Calculated properties

crystal	space group	system	theory	result
TiHfBaEuO₆	#216	biaxial ε∥ = -2%, (001) plane	CHGNet 0.3.0+D3(BJ) (machine-learned potential)	total energy per atom referenced to zero strain 11.36 meV per atom; mean in-plane stress σ∥ (positive = tensile) -7.340 GPa
high quartz (silica)	-	uniaxial strain ε = +0.5% along [0001]	Vashishta (force field)	total energy per atom referenced to zero strain 0.057 meV per atom; axial stress under uniaxial loading (tensile positive) 0.297 GPa
AgIn₃ intermetallic	#139	biaxial ε∥ = -2%, (001) plane	MACE-MPA-0 (machine-learned potential)	total energy per atom referenced to zero strain 2.444 meV per atom; mean in-plane stress σ∥ (positive = tensile) -0.802 GPa
NaSr2SiI	P4mm	+4.5% shear strain between [100] and [001]	vdW-DF-C09	total energy per atom referenced to zero strain 0.560 meV per atom; shear stress component 0.092 GPa
CaZn2P2	P-3m1	+3% biaxial strain in the (10-10) plane, other dimensions held	MACE-MPA-0+D3(BJ) (machine-learned potential)	total energy per atom referenced to zero strain 17.45 meV per atom; mean in-plane stress σ∥ (positive = tensile) 4.628 GPa
Sn₄Ge₇Si	#156	biaxial ε∥ = +0.8%, (0001) plane	PET-OMAD-S (machine-learned potential)	total energy per atom referenced to zero strain 1.092 meV per atom; mean in-plane stress σ∥ (positive = tensile) 0.829 GPa
GaIn₃TeSe₃	#156	applied [11-20]–[1-100] shear of +2.25%	PET-OMAD-S+D3(BJ) (machine-learned potential)	total energy per atom referenced to zero strain 0.857 meV per atom; shear stress component 0.448 GPa
Al₅BN₆	#146	uniaxial ε_[0001] = +2.4%, ε⊥ = 0	PBEsol	total energy per atom referenced to zero strain 6.265 meV per atom; axial stress under uniaxial loading (tensile positive) 8.875 GPa